Formula & Space group & System & Theory & Decohesion energy for complete rigid separation [J/m²] \\
\hline
aluminum nitride & P6$_{3}$mc & decohesion at a (10$\bar{1}$0) layer of manganese atoms substituting for aluminum, hexagonal wurtzite, manganese sheet concentration 1.62 atoms per nm² or 1 for every 4 primitive 2D cells, uncharged cell, split between atomic planes spaced 1.79 Å, each surface exposing both Al and N & r2SCAN & 5.595 \\